1. N-decorated V_O near the interface between Al₂O₃ and GaN(0001), GaN(0001̄)/a-Al₂O₃, N face, interface 2, distance 1.1 Å into a-Al₂O₃: DFT-HSE06 (remark: one site in one model; a nearby site is lower; a lower state of another sort isn't counted; a lower structure may be missing; not checked against measurements) N BE w.r.t. isolated atom (Fermi level at GaN VB maximum, positive = bound) 3.93 eV
2. vacant O site with nitrogen introduced, located close to where amorphous Al₂O₃ meets the (001) face of bixbyite In₂O₃, in bixbyite In₂O₃, 7.3 Å from interface 1: HISS (remark: one site in one model; the defect moves or rebonds away from this site; an unsure charge correction; not checked against measurements) E_bind referenced to a free N atom (Fermi energy at the VBM of bixbyite-phase In₂O₃, positive if favorable) 6.37 eV, N removal energy referenced to the free atom at EF = (Ec + Ev)/2 of bixbyite In₂O₃ (positive if bound) 1.85 eV
3. V_O with added N near the a-HfO₂/a-InGa₃Zn₂O₈ interface, d_int = 0.7 Å (in a-InGa₃Zn₂O₈, from interface #1): DFT-HSE06 (remark: one site in one model; a nearby site is lower; a lower state of another sort isn't counted; a lower structure may be missing; includes a wider rearrangement of the stack; an unsure charge correction; not checked against measurements) N binding energy with EF at the valence band edge of a-InGa₃Zn₂O₈ (free-atom reference, positive = bound) 10.34 eV, binding energy of N relative to a free N atom (positive if bound), Fermi level at midgap of amorphous InGa₃Zn₂O₈ 6.05 eV
4. an O vacancy with added N near the interface of La-doped HfO2/SiO2 on Si(001), 0.2 Å into the amorphous HfO2 from interface 2, the first interface of SiO2 with HfO2: HISS (remark: one site in one model; includes a wider rearrangement of the stack; a lower structure may be missing; not checked against measurements) binding energy referenced to a single N atom in vacuum (p-type limit with EF at the Si VBM, positive for exothermic binding) 1.47 eV, binding energy Eb with respect to a free N atom (EF at Si mid-gap, Eb > 0 if bound) 3.56 eV, binding energy referenced to a single N atom in vacuum (n-type limit with EF at the Si CBM, positive for exothermic binding) 5.68 eV
5. V_O with added N near the a-SiO₂/a-InGaZnO₄ interface, d_int = 2.2 Å (in a-InGaZnO₄, from interface #2): HISS (remark: one site in one model; includes a wider rearrangement of the stack; an unsure charge correction; not checked against measurements) binding energy of N relative to a free N atom (positive if bound), charge state +1 before and after binding 3.48 eV
6. an O vacancy with added N near the interface of amorphous HfO2 on amorphous SiO2 (model 2), 0.3 Å into the amorphous HfO2 from interface 1: DFT-HSE06 (remark: one site in one model; a lower structure may be missing; not checked against measurements) binding energy of N relative to a free N atom (positive if bound), charge state +2 before and after binding 1.92 eV, binding energy of N relative to a free N atom (positive if bound), Fermi level at midgap of amorphous HfO₂ 4.28 eV